DFT results

crystal	space group	system	functional	remark	result
In-Ga-Zn oxide (amorphous, 1:3:2 metal atomic ratio)	-	O atom (bonded to 1 In, 1 Ga and 1 Zn; 3.58 Å from the defect) at an O vacancy holding two H (charge +2; as one H on metal and a hydroxyl; the missing O was bonded to 2 In and 1 Ga; nearest metals Ga at 1.9 Å, In at 2.1 Å, In at 2.2 Å, Ga at 3.2 Å and Ga at 3.2 Å)	LAK on r2SCAN geometries	such values missed their lab check; a learned potential made the glass	oxygen-17 quadrupolar coupling C_Q -5.19 MHz
amorphous HfO2 with 6.7×10¹⁴ OH/cm²	-	full inhibitor layer of pivalic acid (bound by tBuCOOH + OH* → C5H9O2* + H2O), 3.3 molecules per nm² in a 1.19 nm² surface cell	r2SCAN+rVV10	one patch of a glass that a learned potential made	maximum gap diameter in the layer after loss of its most weakly bound molecule 4.3 Å; vdW surface coverage fraction 0.91; largest opening diameter 1.8 Å; mean h_top of the molecules, measured from the surface 3.8 Å
cubic SrTiO3	Pm-3m	interstitial Na	HSE	-	r_min(Na–O), charge state q = +1 2.06 Å
one N atom replacing one O atom in amorphous In-Ga oxide (In:Ga atomic ratio 1:5)	-	at an O site with original Ga–O bond lengths of 1.80, 1.85 and 1.95 Å, E_F at the CBM, referenced to ½N2 and ½O2	HSE	a learned potential made the glass; not checked against measurements, and a related check on crystals missed; a single hole may be bound too weakly; one site in one model	formation energy in charge state 0 4.82 eV
amorphous ternary oxide containing gallium and zinc in a mole ratio of 5 to 1	-	Ga atom (bonded to 5 O at 1.84 to 2.14 Å), melt-quench model no. 1, without defects	r²SCAN	such values missed their lab check; a learned potential made the glass; the sign means little, as η is near 1	C_Q (e²qQ/h) of ⁷¹Ga 14.9 MHz; η (EFG) 1
a-InGaZnO4 (cooling rate 270 K/ps)	-	Ga atom (bonded to 5 O; 3.85 Å from the defect) at an O vacancy holding one H (charge +1; as H on metal; the missing O was bonded to 2 In and 2 Ga; nearest metals Ga at 1.9 Å, In at 2.2 Å, Ga at 2.6 Å, In at 2.8 Å and In at 3.5 Å)	r²SCAN	such values missed their lab check; a learned potential made the glass	C_Q (e²qQ/h) of ⁷¹Ga 20.4 MHz; η (EFG) 0.05
O2 as a molecular interstitial in an amorphous oxide with cation composition In:Zn = 1:1	-	mean over near-void sites	HSE06 (relaxed in HSE06)	a learned potential made the glass; not checked against measurements, and a related check on crystals missed; the sites that gave a value needn't be typical	trap depth E_c − E_t (0/-) 0.53 eV
the gas-phase dissociation GeH2(NH2)⁺ → GeH(NH2)⁺ + H	-	-	ωB97M-V//ωB97X-D3(BJ)	not checked against measurements	energy of dissociation at 0 K 3.53 eV
interstitial hydrogen in amorphous indium gallium zinc oxide (In:Ga:Zn = 2:1:3)	-	sample #7 (162 atoms), Fermi level at the CBM, relative to ½H2	r²SCAN	a learned potential made the glass; not checked against measurements; includes a lasting rearrangement of the glass	lowest formation energy over all sites for a hydroxyl next to two trapped electrons at charge -1 -0.34 eV
gaseous TaH3	-	-	PBE0-D3(BJ)	spin-orbit coupling is treated only roughly	minimum Ta-H distance from the central atom to a ligand 1.768 Å; largest Ta-H separation between central Ta and a ligand H 1.788 Å; IAO charge on the central Ta 0.91 e; Q_Bader of the central Ta 1.52 e
thermal ALD of CuAl2 on Al-terminated θ-CuAl2(001) from [Cu(Me-amd)]2, then Al(CH3CH(CH2)CH3)3	-	doses: 10 Pa for 2 s then 100 Pa for 10 s, with 5 s purges, Me-amd: N,N'-dimethylacetamidinate	a mean-field microkinetic model on RPBE//rev-vdW-DF2 (worse than guessing on published processes)	this model missed its lab check; growth from the precursor alone may be false; the precursor already loosens a ligand as it lands; the model has no sink for the precursor's carbon, so any that stays limits growth; saturation is unsure, as dense layers rebuild the surface; no growth of CuAl2, with solid C favoured; that may be false, as this functional puts deposition too far uphill	net Al gain per ALD cycle at a substrate temperature of 200 °C 0.00 atoms/nm²; net Cu gain per ALD cycle at a substrate temperature of 200 °C 0.00 atoms/nm²; net Al gain per ALD cycle at a substrate temperature of 400 °C 0.00 atoms/nm²; net Cu gain per ALD cycle at a substrate temperature of 400 °C 0.00 atoms/nm²
Mo(321) (stepped surface) with Sn on one top-plane Mo site	-	-	RPBE on rescaled rev-vdW-DF2 geometries	the same calculation in rev-vdW-DF2 missed its lab check on pure metals	formation energy of substitutional Sn on the Mo site (relative to bulk solid α-Sn and Mo) -1.80 eV; segregation energy relative to the equivalent site 4.0 Å below the surface (negative if this site is favored) -2.62 eV
SiBrCH3(a) → SiCH3(a) + Br(a) on the Si-terminated (112) face of the tetragonal polymorph of MoSi2	-	-	harmonic transition-state theory on rev-vdW-DF2	this method missed its lab check on barriers	log10 of the forward rate coefficient in s⁻¹ at 200 °C 10.3; log10 of the forward rate coefficient in s⁻¹ at 300 °C 10.7; log10 of the forward rate coefficient in s⁻¹ at 400 °C 10.9
initially bare Al(110), after adsorbing 13.3 Br per nm²	-	reaction HBr(g) → Br(surface) + 1/2 H2(g), 0.90 nm² cell	rev-vdW-DF2//r2SCAN+rVV10	r2SCAN+rVV10 missed its lab check; a rebuilt layer, which a real surface needn't reach	ΔE_r averaged over coverage from 0 to this value -1.40 eV
hydroxylated m-ZrO2(-111) surface (4.5 bridging OH/nm²)	-	HfCl4 adsorbed on a full inhibitor layer of butylphosphonic acid (bound by BuPO3H2 + OH* → PC4H10O3* + H2O; 4.5 per nm²), simulation cell cross-section 1.33 nm²	rev-vdW-DF2//r2SCAN+rVV10	not checked against measurements; includes a rearrangement of the surface; the reference layer relaxed to a lower form	E_ads of the molecule (negative = bound) -0.96 eV
one Ru atom on free-standing monolayer 1H-WS2 with O in place of one S of the upper face	-	at the transition state for passing through	r2SCAN+rVV10	-	E_def(sheet) 7.94 eV
gas-phase reaction ZrCl3(NHMe) → ZrHCl3 + HN=CH2	-	-	CCSD(T)//PBE0-D3(BJ)	not checked against measurements	ΔH(298 K) of reaction 235.3 kJ/mol
tetragonal (P42/nmc) Hf0.5Zr0.5O2 with Ce on 6.25% of the cation sites	-	clamped to the polar phase's (111) plane at +3% biaxial strain, in its own lowest orientation, one quasi-random Hf15Zr15Ce2O64 cell	r²SCAN	the same calculation in r2SCAN+rVV10 missed its lab check; the tetragonal cell is distorted, and is tetragonal only on average	film energy relative to the polar orthorhombic phase (Pca2_1) film 0.9 meV per formula unit
amorphous SiO2 with 4.1×10¹⁴ OH/cm²	-	reaction O-[C3H9Si]* + AlCl3 → O-AlCl2* + [C3H9Si]Cl at a full inhibitor layer of (dimethylamino)trimethylsilane (bound by SiMe3(NMe2) + H* → SiC3H9* + C2H7N; 2.8 per nm²), 1.45 nm² surface unit cell, gas-phase pressure of 10 Pa	transition-state theory on optB88-vdW//r2SCAN+rVV10	not checked against measurements; one patch of a glass that a learned potential made; the slab has a lower form; with estimated vibrations	log10 of the site-normalized net reaction rate in s⁻¹ at 150 °C, with competing channels neglected -4.0; log10 of the site-normalized net reaction rate in s⁻¹ at 250 °C, with competing channels neglected -3.4; log10 of the site-normalized net reaction rate in s⁻¹ at 350 °C, with competing channels neglected -2.9
C incorporated interstitially at a (111) twin boundary (TB) in MnP-type NiSi	-	0.88 solute atoms/nm²	PBEsol + Landauer transport	the same calculation in r2SCAN missed its lab check on pure metals' clean boundaries; may not be converged	added area-specific resistance vs. the undoped boundary -0.040 fΩ m²; RA 1.43 fΩ m²; average electron reflection coefficient 47.1 %; G/A (Landauer) 0.3289 ×10¹⁵ S/m²
bare Ru(0001)	-	band of the wag of CH2 bonded to C and three Ru (mixed with the twist of CH2 bonded to C and three Ru; antisymmetric deformation of CH3 bonded to C; one mode per cell) at the reacting site before the step Et* + H* → C2H6 (earlier: C2H6 dissociates at a bond to H), 1.0 nm² cell	r2SCAN+rVV10	-	participation of the named motion in the band 44 %
interstitial oxygen in amorphous indium gallium zinc oxide (In:Ga:Zn = 2:1:2)	-	at a site where it rests at charge 0 as a peroxide ion, with O bonded to Zn at 1.99 Å, Zn at 2.05 Å, and O bonded to Ga at 2.10 Å, In at 2.24 Å, Zn at 2.25 Å	HSE	a learned potential made the glass; not checked against measurements, and a related check on crystals missed; the RPA puts such levels lower in energy; one site in one model	trap depth E_c − E_t (0/2-) 0.69 eV
a-SiC:H with 42 at.% H (modeled as Si40C44H60)	-	one CH4 molecule	rev-vdW-DF2 on r2SCAN+rVV10 geometries	not checked against measurements; the glass is a bond-switching model; in some cells a lower path may be missing	median permeation barrier over 5 cells (highest point on the lowest-barrier path through the glass, relative to the free gas) 2.54 eV; 5-cell median of the bottleneck energy on the easiest diffusion path through the glass, relative to the most stable site 2.28 eV
RhCl(PF3)2 adsorbed on Rh(111) with a precoverage of 5.7 NH nm⁻²	-	cell cross-section 1.57 nm^2	rev-vdW-DF2	-	shortest Rh-Rh bond length at the adsorbate/surface interface 2.59 Å; d_min(Cl–Rh), adsorbate Cl to surface Rh 2.39 Å; length of the Rh–Cl bond in the adsorbed state 2.52 Å; length of the Rh–P bond in the adsorbed state 2.17 Å; longest F-P bond length in the adsorbate 1.60 Å
NiAl(110) + 13.0 Br/nm² (adsorbed on the bare surface)	-	reaction 1/2 Br2(g) → Br(surface), 0.92 nm^2 surface supercell	RPBE//r2SCAN+rVV10	r2SCAN+rVV10 missed its lab check; a rebuilt layer, which a real surface needn't reach	ΔE_r averaged over coverage from 0 to this value -1.09 eV; average ΔE of reaction over the coverage range from 8.7 per nm² to the present coverage -1.01 eV
H-passivated Si(100)-(2×1), each dimer atom bonded to one H	-	reaction Si-H* + SiH2I2 → Si-SiH2I* + HI (ligand exchange on a hydrogen-ended surface), periodic surface cell, 1.18 nm²	rev-vdW-DF2//r2SCAN+rVV10	not checked against measurements	transition-state energy relative to the adsorbed state 1.46 eV; transition-state energy relative to the separated reactants 1.08 eV; activation energy of the reverse reaction starting from the adsorbed products 0.94 eV; overall kinetic barrier for reaction and desorption (largest cumulative climb between any state and a later one) 1.46 eV
In-Ga-Zn oxide (amorphous, 4:1:1 metal atomic ratio)	-	In atom (bonded to 5 O; 3.85 Å from the defect) at interstitial H (charge -1; as H on metal; nearest metals In at 1.9 Å, In at 2.1 Å, In at 2.9 Å, In at 3.0 Å and Zn at 3.4 Å)	HSE06 on r2SCAN geometries	such values missed their lab check, which had only other elements; a learned potential made the glass; usually not the lowest form at this charge	¹¹⁵In C_Q -149 MHz
elementary step Hf(NH2)Cl* → Hf(NH)Cl* + H* at the Hf/N-terminated (100) surface of HfN	-	-	harmonic transition-state theory on rev-vdW-DF2	this method missed its lab check on barriers; the program warned about an electronic state; the barrier may be too low, as DFT didn't follow the whole path	log10 of the forward rate coefficient in s⁻¹ at 200 °C 5.8; log10 of the forward rate coefficient in s⁻¹ at 300 °C 7.1; log10 of the forward rate coefficient in s⁻¹ at 400 °C 8.0; log10 of the backward rate constant in site⁻¹ s⁻¹ at 300 °C and unit coverages 3.0
La2Ir7	R-3m	structure optimized with r2SCAN	r2SCAN + spin-orbit coupling	-	ballistic-limit conductance per cross-sectional area, current crossing the (0001) plane 0.281 ×10¹⁵ S/m²; ballistic-limit conductance per cross-sectional area, current crossing the (10-10) plane 0.383 ×10¹⁵ S/m²; ballistic-limit conductance per cross-sectional area, current crossing the (11-20) plane 0.386 ×10¹⁵ S/m²; ballistic-limit conductance per cross-sectional area, current crossing the (10-11) plane 0.382 ×10¹⁵ S/m²
the gas-phase dissociative ionization e⁻ + WO2(OMe) → WO2 + OCH3⁺ (rearranged) + 2 e⁻	-	-	ωB97M-V//ωB97X-D3(BJ)	not checked against measurements; spin-contaminated	E_th (thermochemical, 0 K) 12.03 eV
gas-phase electron-impact dissociative ionization e + CFClBr → CFBr⁺ + Cl + 2e	-	-	CCSD(T)//ωB97X-D3(BJ)	not checked against measurements	E_th (thermochemical, 0 K) 12.36 eV
Ga–O scission by HF(aq) in a cluster model of In, Ga, Zn or Sn oxide such as IGZO or ITO (Ga(OH)2(H2O)–OIn(OH)2(H2O))	-	3 extra explicit H2O, [etchant] = 1 M, incoming ligand coordinates to the metal first	ωB97M-V/C-PCM//B3LYP-D4	this method missed its lab check; the change with temperature is unreliable; the metal has fewer neighbors than in many solids, so may react far more easily than its film; the metal may hold too few waters; ωB97M-V's barriers on metals are below measured ones; forms with a further bridge, which can be much lower, were left out	per-bond log10 TST rate (rate in s⁻¹) for 1 M etchant at T = 80 °C 8.3